When In2 Ni3 Sr1 (P6/mmm, no. 191) is calculated with r2SCAN, the λ_dip (reflectance) is 500 nm and the reflectance at the dip minimum is 36 %.